Computed values

At the GAM level, Y6Rh2Al5InGe4 in Amm2 (remark: doubtful: it includes the strain energy of another functional's geometry) shows a ΔE_mix vs. P-62m Y3RhAl3Ge2 and P-62m Y3RhIn3Ge2 of 7.034 meV atom⁻¹.